DFT results

In-Zn-O in the amorphous phase (In:Zn at. ratio 5:1), In atom (bonded to 5 O and 1 H; to 5 O without the defect; 2.02 Å from the defect) at interstitial H (charge -1; as H on metal; nearest metals In at 2.0 Å, In at 2.0 Å, In at 2.7 Å, In at 3.1 Å and In at 3.2 Å)
functional: HSE06 on r²SCAN geometries
remark: such values missed their lab check, which had only other elements; a learned potential made the glass; usually not the lowest form at this charge; includes a lasting rearrangement of the glass
C_Q (e²qQ/h) of ¹¹⁵In: 95 MHz

single Ag adatom on a pseudomorphic Ag monolayer on Pt(111)
functional: transition-state theory on r²SCAN+rVV10 with PBEsol's prefactor
remark: not checked against measurements; the slab's magnetism may be an artefact; the added element's arrangement is assumed; only a scale, as the barrier is under 3 kT
surface-diffusion hop rate per path, lowest-barrier direction, 25 °C: 1.5e+11 s⁻¹
surface-diffusion hop rate per path, lowest-barrier direction, 100 °C: 2.4e+11 s⁻¹
surface-diffusion hop rate per path, lowest-barrier direction, 250 °C: 3.9e+11 s⁻¹
surface-diffusion hop rate per path, lowest-barrier direction, 400 °C: 5.1e+11 s⁻¹

V_Sc on the Sc/Si-terminated (010) surface of CrB-type ScSi, bulk-terminated, minimum-surface-energy termination
functional: PBEsol
remark: the same calculation in r2SCAN missed its lab check on pure metals' adatoms
diffusion barrier Em along [001]: 3.01 eV
diffusion activation energy parallel to [001], including the defect formation energy, for the stoichiometric crystal at 300 °C: 3.73 eV
migration energy Em for motion across [001]: 3.19 eV
activation energy for diffusion perpendicular to [001] (formation + migration), stoichiometric crystal at 300 °C: 3.90 eV

NaCl-type hafnium carbide
functional: r²SCAN+rVV10//rev-vdW-DF2
remark: not checked against measurements
Gibbs free energy of formation at 200 °C (harmonic approximation): -1.127 eV per atom
Gibbs free energy of formation at 300 °C (harmonic approximation): -1.124 eV per atom
Gibbs free energy of formation at 400 °C (harmonic approximation): -1.121 eV per atom

GaN (P63mc), wurtzite structure, in compression along [0001], other stresses relaxed
functional: RPBE
true compressive stress at 12% compression: 30.3 GPa
true compressive stress at 13.3% compression: 30.3 GPa
true compressive stress at 14% compression: 30.0 GPa
true compressive stress at 15% compression: 29.7 GPa
true compressive stress at 16% compression: 26.8 GPa

clean molybdenum (110) surface, reaction AlEt3 → C6H14Al* + H* (by C-H scission; AlEt3 = triethylaluminium) at a full inhibitor layer of butanethiol (bound by BuSH → C4H9S* + ½ H2; 5.9 per nm²), less one molecule per cell,, in-plane cell area 1.54 nm², pressure of the gas 10 Pa
functional: transition-state theory on rev-vdW-DF2//r²SCAN+rVV10
remark: not checked against measurements; an unconfirmed saddle; the inhibitors move aside, over an unknown barrier; the top may be a constrained point on the way into the layer; with estimated vibrations
kB T² d ln k/dT for the reaction from the adsorbed state at 250 °C: 1.67 eV
log10 of the rate constant from the adsorbed state in s⁻¹ at 250 °C: -5.5
log10 of the back-reaction rate constant in s⁻¹ at 250 °C: 8.0
decadic logarithm of the reaction probability per incident molecule at 250 °C: -19.0

Σ3 [1-10] (11 11 -4)/(1 1 16) asymmetrical tilt grain boundary in bcc tungsten
functional: PBEsol
remark: not checked against measurements
work of separation into two free surfaces: 6.35 J m⁻²

the aqueous conversion of [TeO2(OH)(H2O)]⁻ (seesaw, singlet) to [Te(OH)5]⁻ (square pyramidal, singlet), balanced by liquid water
functional: ωB97M-V/SMD//B3LYP-D4 with 12 explicit outer waters and a learned potential's vibrations
remark: not checked against measurements; unsure by about 10 kJ/mol
standard Gibbs energy difference (products − reactants) at 25 °C: 43.0 kJ/mol

[ReO3(OH)(H2O)](aq) + H4SiO4 ⇌ [ReO3(H3SiO4)(H2O)2](aq), ligand, in any protonation state: silicate
functional: DLPNO-CCSD(T)/CBS//B3LYP-D4 plus ωB97M-V/SMD solvation with no outer waters
remark: not checked against measurements, and ωB97M-V/SMD's mean absolute error on binding constants is 8.1 log units
decadic logarithm of Keq at 25 °C: -2.9

Si(110) covered with hydrogen except at the reacting site, band of the Ge-Cl stretch of Cl bonded to Ge (mixed with the motion of the slab's own bonds; one mode per cell) at the reacting site after the step SiH2Cl2(g) → SiH2Cl* + Cl* (at two bonded surface atoms (bare Ge and bare Ge)), lateral cell size 1.3 nm²
functional: rev-vdW-DF2
remark: the product may have lower forms
mean length of the bonds involved in the stretch: 2.228 Å

a shorted capacitor of wurtzite Al0.75Sc0.25N (0001) between W(110) electrodes, 8 cation planes thick, ordered alloy with zigzag chains of the rarer cation, bcc W strained to fit the film, abrupt single-domain model, planes counted from the interface that the polarization points away from
functional: r²SCAN+rVV10
remark: not checked against measurements; the electrode is strained by up to 6.7%
average cation Bader charge in cation layer 7: 2.26 e
average cation Bader charge in cation layer 8: 2.10 e

perovskite BaTiO3 with 3 Hf for Ti in 8 formula units, one quasi-random cell, stress-free, space group Cm, pseudocubic axes a ≤ b ≤ c, single domain at 0 K and fixed strain
functional: r²SCAN+rVV10 with PBEsol's Born charges and ε∞
remark: this method missed its lab check; the cell is polar, so this may be a frozen ferroelectric's response
mean static relative permittivity: 40.9
static relative permittivity along the a axis: 43.8
static dielectric constant along b: 39.5
static dielectric tensor component εcc: 39.5

gaseous In(Me-amd), name: (N,N'-dimethylacetamidinato)indium
functional: B2GP-PLYP-D3(BJ)//ωB97X-D3(BJ)
remark: not checked against measurements
VIE: 7.39 eV
adiabatic IP: 7.06 eV

amorphous InGaZnO4 with 6.9 OH per nm², C atom (bonded to O and 2 C, and to O of the surface) of intact adsorbed hexafluoroacetylacetone (enol), coverage 0.86 per nm²
functional: r²SCAN on r²SCAN+rVV10 geometries
remark: one small patch, and a learned potential made the glass; the surface is metastable, as it has a lower form; at best metastable, as a reacted form is lower; a bond of the surface opens
ground-state partial charge on C from Bader analysis: 1.12 e
Bader charge on C in the core-hole state, including the charge of the hole: -0.03 e
extra electrons in the adsorbate's Bader volumes with the core hole relative to the ground state (overestimate of charge transfer): 0.62

unsupported 8-cation-layer Hf0.5Zr0.5O2 (112) slab cleaved from the tetragonal P42/nmc phase, indices based on a 3.6 × 3.6 × 5.2 Å unit cell, alternating Hf/Zr layers, 1 NH substituted for O per 37 Å² on each side
functional: r²SCAN on r²SCAN+rVV10 geometries
remark: not checked against measurements; it may have no barrier to the lower form; sensitive to the arrangement of H; only metastable
absolute vacuum-level difference between the two surfaces: 0.69 eV

amorphous InGaZnO_x (In/Ga/Zn molar ratio 1/1/4), In atom (with a share of the trapped electrons; neighbours O at 2.21, 2.26, 2.31 and 2.65 Å; nearest metal Zn at 2.97 Å; 2.1 Å from the defect) at an O vacancy holding one H (charge -1; as H on metal; the missing O was bonded to 1 In, 1 Ga and 1 Zn; nearest metals Ga at 2.0 Å, In at 2.1 Å, Zn at 2.4 Å, In at 3.2 Å and Zn at 3.5 Å)
functional: r2SCAN
remark: such values missed their lab check, which had only other elements; a learned potential made the glass; it may ionize in a larger cell; metals trap two of the electrons, and in HSE06 such forms are almost never as stable as charge +1
C_Q (e²qQ/h) of ¹¹⁵In: -205 MHz
asymmetry parameter of the nuclear quadrupole interaction: 0.86

SrRh2P2 (I4/mmm), r2SCAN structure
functional: PBEsol + Boltzmann transport with a constant mean free path
remark: not checked against measurements
three-axis average of the transverse orbital MR at a field-mean free path product of 100 T nm: 0.88 %
three-axis average of the transverse orbital MR at a field-mean free path product of 1000 T nm: 32 %
longitudinal orbital magnetoresistance Δρ/ρ at Bℓ = 100 T nm, averaged over three axes: 0.28 %
longitudinal orbital magnetoresistance Δρ/ρ at Bℓ = 1000 T nm, averaged over three axes: 9.0 %

ScCd3 (P6_3/mmc), r²SCAN geometry
functional: r²SCAN with spin–orbit coupling
mean Fermi velocity vF: 5.80 ×10⁵ m/s

HfO2, orthorhombic, space group Pbcn (No. 60), epitaxially strained to the (011) plane of the polar phase at +3% biaxial strain, in its own lowest-energy orientation
functional: PBEsol
remark: not checked against measurements
shortest cell edge in the pseudocubic setting: 4.798 Å
middle pseudocubic lattice parameter: 5.385 Å
longest pseudocubic lattice parameter: 5.661 Å

gas-phase reaction HfCp2(OiPr)2 → HfCp2H(OiPr) + Me2CO
functional: ωB97M-V//PBE0-D3(BJ)
remark: not checked against measurements
molar enthalpy of reaction, Δ_rH_m, at 298 K: 175.2 kJ/mol
Gibbs free energy of reaction at 298 K and 1 bar: 116 kJ/mol
Gibbs free energy of reaction at 500 K and 1 bar: 74 kJ/mol
Gibbs free energy of reaction at 700 K and 1 bar: 33 kJ/mol

[TaOF3(OH)(H2O)]⁻ in aqueous solution, singlet with an octahedral ligand arrangement
functional: ωB97M-V/SMD//B3LYP-D4 with 12 explicit outer waters
net IAO charge on the outer-sphere waters: -0.16 e

gaseous RhH2Cl, name: chlorodihydridorhodium
functional: B2GP-PLYP-D3(BJ)//ωB97X-D3(BJ)
remark: not checked against measurements; a species has a lower, rearranged form
VIE: 9.51 eV
VEA: 1.29 eV
electron affinity (adiabatic): 2.38 eV

intermediate in the homogeneous gas-phase conversion of AlCl3 and N2H4 into Al(NH2NH)Cl2 and HCl via protolysis, singlet, whose only reacting bonds are the old H-N and the new Al-N, off the path
functional: ωB97X-D3(BJ)
distance between the H and Cl atoms that become bonded in the reaction: 1.94 Å
MBO of the H–Cl bond that forms in the reaction: 0.29

4H-silicon carbide, pair made of a C vacancy defect and a substitutional As impurity at the Si site (Vac_C–As_Si), on the hexagonal C and hexagonal Si sites, net moment 1 μB at charge +2 and 0 μB at charge +1
functional: DD-r²SCAN
ε(2+/1+) − Ev: 1.05 eV
Ec − ε(2+/1+): 2.45 eV

Co (Fm-3m), free-standing 1.2 nm thick (111) film, 6 atomic layers
functional: PBEsol
remark: this method missed its lab check on elements' work functions
workfunction ϕ: 5.17 eV

adlayer of atomic Si on Ni/Si-terminated NiSi(010) (axes b < a < c), simulation cell of 1.16 nm² in the surface plane
functional: rev-vdW-DF2
remark: lies above a mixture of thinner and denser layers in rev-vdW-DF2
electron work function at a surface coverage of 10.4 nm⁻²: 4.62 eV
average net Bader charge on each adsorbate at 10.4 nm^-2: 0.11 e

near-interface regular oxygen atom, a-HfO2 on a-InGaZn4O7, 2.0 Å into the amorphous InGaZn4O7 from interface 2, total charge +1, reaction: O-H → H on another O, sought towards the channel's middle
functional: r2SCAN
remark: one path at one site in one model; the reactants have a lower arrangement; only H's modes are counted; not checked against measurements
change in forward barrier height due to zero-point energy, for hydrogen: -0.137 eV
ZPE correction to Ea,fwd with D in place of H: -0.097 eV
zero-point shift of the backward barrier, protium: -0.138 eV
zero-point energy correction to the reverse barrier for deuterium: -0.097 eV
ΔE_ZPE (reaction, H): 0.001 eV
zero-point energy correction to the reaction energy, with deuterium: 0.001 eV

aluminum (Al) (Fm-3m), Si_Al–F_Al pair (with F off-center), separated by 3.34 Å, their lattice sites by 4.88 Å, 2 host atoms adjacent to both, 3 Al around F, 108-site supercell
functional: PBEsol on rescaled r²SCAN geometries
remark: the same calculation in r2SCAN missed its lab check on indium's pairs in Cu and Ag; takes r2SCAN's k-mesh correction, which is too large for this functional; may include binding to the vacancy beside F
pair binding energy (positive when binding is favorable): -0.005 eV

SiMe3Cl adsorbed on hydroxylated monoclinic ZrO2(-111), with 4.5 bridging OH per nm², non-dissociative adsorption, θ = 0.75 nm⁻²
functional: ωB97M-V//r²SCAN+rVV10
remark: not checked against measurements; at best metastable, as a reacted form is lower in r2SCAN+rVV10
energy of adsorption, negative when adsorption is favorable: -0.74 eV

elementary step CH2C(O)CHC(O)CHO* + O* → CH2C(O)CHC(O)CO* + OH* on Cu(111)
functional: RPBE//rev-vdW-DF2
remark: not checked against measurements
surface reaction energy ΔE, each adsorbate in its own cell: -0.30 eV

bare tungsten(110) versus amorphous SiO2, OH coverage 4.1 nm⁻², initial uptake of methoxo(methyl)bis(methylcyclopentadienyl)hafnium after the inhibitor butanal (100 Pa; a layer with a one-molecule gap in each cell wherever it stays), precursor partial pressure 10 Pa
functional: transition-state theory on optB88-vdW//r²SCAN+rVV10 (no better than guessing on published processes)
remark: r2SCAN+rVV10 missed its lab check on sticking probabilities; first steps on ideal surfaces, not a film's selectivity; one patch of a glass that a learned potential made; the reference surface relaxed to a lower form; the slab has a lower form; this approach missed its lab check on selectivity; uptake on W(110) may be too high
log10 of the uptake rate ratio of W(110) to SiO2 at 150 °C: -7.0
log10 of the uptake rate ratio of W(110) to SiO2 at 250 °C: -7.2
log10 of the uptake rate ratio of W(110) to SiO2 at 350 °C: -7.3

polar dissociation of an isolated IrF2Cl2 molecule to IrFCl2⁺ and F⁻ by electron impact
functional: ωB97M-V//ωB97X-D3(BJ)
remark: not checked against measurements; a ground state's spin is unsure
thermochemical onset at 0 K: 9.85 eV